Calculated properties

With HSE06, we obtain for P on In's site near the interface of HfO2 on In-terminated InP(001) (3.6 Å into the InP from interface 1, the upper cation-terminated (001) face of InP against HfO2, at a site bonded to 4 P) (remark: one site in one model; a metastable level; includes a wider rearrangement of the stack; its depth differs with its charge; this method missed its lab check; includes rebonding) a vertical charge transition level above the InP VBM (charge +1 → +2) of 0.41 eV, a Franck-Condon relaxation energy in charge state +2 after the vertical transition from +1 of 0.81 eV and a total mass-weighted displacement, +2/+1 of 16.7 amu^½ Å.